First-principles data

Formula	Space group	System	Functional	Result
Ni₂Sn₃	#167	(0001) surface plane, film 10.9 angstroms in thickness	EV93	work function 3.52 eV
rhombohedral LaAlO₃	-	Pd_Al, substitution level 1/8	DFT (PBEsol)	substitution energy 8.40 eV
Cu₂MnZrS₄	#42	Fe_Mn, substitution level 1/4	DFT (PBEsol)	calculated widest gap near the Fermi level 0.352 eV; calculated gap between filled and empty levels 0.000 eV
BaCaCdPAs	#36	(100) surface plane, film 8.7 angstroms in thickness	r2SCAN meta-GGA	surface energy 0.89 J/m2
WRuCuNi	#47	-	HSEsol	calculated band gap 0.00 eV
La₂Si₂O₇	#12	(110) surface plane, film 5.7 angstroms in thickness	HSE06 hybrid DFT	ionization potential 6.27 eV
SrMgGaGe₂	#119	(100) surface plane, film 4.3 angstroms in thickness	DFT (PBEsol)	surface energy 0.84 J/m2
ZrPtIn	#216	V_In⁰, 24-atom simulation cell, with respect to the elemental phases	r2SCAN+SOC	formation energy 2.66 eV
Zr4RhGe	I422	Hf substituting for Zr, 1 in 16	HSEsol	density of states within about 0.4 eV of the Fermi level 0.747 states/eV per atom
Rh₂Pt	#62	(100) surface plane, film 10.8 angstroms in thickness	r2SCAN meta-GGA	mean distance to the nearest neighbour 2.624 Å; distance between the film's outermost nuclei 9.248 Å; shortest distance between two atoms 2.577 Å
TiRuRhAl	#216	Ga_Al, substitution level 1/8	HSE06 hybrid DFT	density of states within about 0.4 eV of the Fermi level 0.039 states/eV per atom
CoPS	#31	V_P⁰, 24-atom simulation cell, with respect to the elemental phases	DFT (PBEsol)	formation energy 3.40 eV